First-principles data

HSE06 predicts that InScS$_2$ in R$\bar{3}$m has a calculated energy gap of 0.83 eV. PBEsol predicts that Sc$_3$B$_4$O in R$\bar{3}$m has a ρ(300 K) for 8 nm × 8 nm wire of 31.6 μΩ-cm. phonons at Γ and the response to a field (r2SCAN) gives TlLiTe$_2$ in I$\bar{4}$2d (temperature: 600, bands: hse06, carriers: holes, doping: 19) a static dielectric constant used in AMSET of 13.8 and an effective polar-optical-phonon (POP) energy of 13 meV. r2SCAN gives MgZn2O3 in P3m1 a theoretical density of 4.76 g cm⁻³, an energy relative to competing phases of 50 meV/atom and an E$_{coh}$ per atom of 4.23 eV atom⁻¹. Boltzmann equation in PET-OMat, on a structure that the potential relaxed and DFT didn't gives NaVSi2O6 in C2/c (temperature: 300, grain: 50) a κ$_l$,avg (grain size 50 nm, 300 K, MLIP-BTE) of 4.14 W/(m K). r2SCAN, from the optical spectrum gives CuC5O2N2H3Br in Pmc21 an intraband plasma frequency of 1.45 eV. r2SCAN predicts that the (10-11) surface of Sc2WB6 in R-3m has an E$_{surf}$ of 3.08 J/m². HSE06 gives BiTlO$_2$ in Cm a calculated energy gap of 1.08 eV.